The (100) face of costibite CoSbS (8.9 Å film) was studied in r2SCAN, where its vacuum work function equals 4.89 eV.
The (110) face of Zr2CN (space group P4/mmm) (6.9 Å film) was studied in LDA, where its vacuum work function equals 3.22 eV.